Task: estimate the GAM result for B$_6$PAs$_3$Sb$_2$ (P3m1).
Answer: hole mass (harmonic mean over directions) 0.309 m_e, shear modulus (Hill average) 121.1 GPa, Young's modulus (Hill average) 273.7 GPa, elastic constant C11 293.2 GPa and elastic constant C12 42.65 GPa

Task: estimate the GLLB-SC result for Ga2S3 (Cm) (remark: doubtful).
Answer: hole mass (harmonic mean over directions) 1.200 m_e

Q: What does PBEsol give for Mg$_2$BeCd$_3$Te$_6$ (P3m1)?
A: The hole mass (harmonic mean over directions) is 0.275 m_e.

Q: What does mTASK give for Pb$_3$CdSSe$_3$ (Imm2) (-1% uniaxial strain along [100])?
A: The hole mass (harmonic mean over directions) is 0.249 m_e.

Q: What does PBEsol give for NaMgSb (P4/nmm) (-1% uniaxial strain along [110])?
A: The hole mass (harmonic mean over directions) is 0.385 m_e, the energy relative to the unstrained cell is 0.350 meV/atom and the uniaxial stress, positive in tension is -0.346 GPa.

Task: estimate the r2SCAN result for LiHfIrGe (F-43m).
Answer: hole mass (harmonic mean over directions) 0.620 m_e, shear modulus (Hill average) 76.04 GPa, Young's modulus (Hill average) 198.0 GPa, elastic constant C11 225.9 GPa and elastic constant C12 137.0 GPa

Task: estimate the revTPSS result for BaAl$_2$ZrO$_6$ (R-3) (remark: doubtful).
Answer: hole mass (harmonic mean over directions) 2.189 m_e

Q: What does MS2 give for K$_2$SrCdSb$_2$ (P-4m2) (on the lattice of Rb2SrCdSb2) (remark: doubtful)?
A: The hole mass (harmonic mean over directions) is 0.316 m_e.

Task: estimate the rSCAN result for ordered Cs$_{0.5}$K$_{0.5}$Te$_{0.5}$Se$_{0.5}$ (P3m1) (on the lattice of CsRbTeSe).
Answer: hole mass (harmonic mean over directions) 1.740 m_e

Q: What does r2SCAN give for SrCuSeF (P4/nmm) (remark: doubtful)?
A: The hole mass (harmonic mean over directions) is 0.772 m_e.

Q: What does PBEsol give for Pb4SnSe2Te3 (Imm2) (+4.5% biaxial strain in the (010) plane, other dimensions held)?
A: The hole mass (harmonic mean over directions) is 0.161 m_e, the energy relative to the unstrained cell is 38.02 meV/atom and the mean in-plane stress, positive in tension is 3.441 GPa.

Q: What does r2SCAN give for Lu6WO12 (R-3) (remark: doubtful)?
A: The hole mass (harmonic mean over directions) is 2.138 m_e.

Q: What does mTASK give for ordered RbTe$_{0.5}$Se$_{0.5}$S$_2$ (P1) (+2.4% uniaxial strain along [001]) (remark: doubtful)?
A: The hole mass (harmonic mean over directions) is 1.438 m_e.

Q: What does r2SCAN+rVV10 give for C$_6$H$_4$F$_8$N$_2$O$_6$ (P-1) (+1.6% biaxial strain in the (100) plane) (remark: doubtful)?
A: The hole mass (harmonic mean over directions) is 5.774 m_e.

Task: estimate the LDA result for Au$_2$WS$_4$ (I-42m).
Answer: hole mass (harmonic mean over directions) 0.596 m_e, shear modulus (Hill average) 25.40 GPa, Young's modulus (Hill average) 63.56 GPa, elastic constant C11 131.4 GPa and elastic constant C12 24.87 GPa

Q: What does PBEsol give for CsNaMnCl$_4$Br$_2$ (I-4m2) (remark: doubtful)?
A: The hole mass (harmonic mean over directions) is 1.201 m_e.